First-principles data

## clean Cu(111) surface, full inhibitor layer of benzoic acid (bound by PhCOOH → C7H5O2* + ½ H2), lateral cell area 1.48 nm², 5.4 molecules per square nanometre
RPBE//r²SCAN+rVV10 results
remark: r2SCAN+rVV10 missed its lab check on layers' densities and losses
mean ΔEr per molecule: 0.92 eV
reaction energy for reinstating the most weakly bound molecule in the layer: 3.26 eV

## loss of neutral CO from CoCl(CO)2⁻ to form CoCl(CO)⁻ in the gas phase
ωB97M-V//ωB97X-D3(BJ) results
remark: not checked against measurements; unsure, as CCSD(T) disagrees; spin-contaminated
D(0 K): 0.74 eV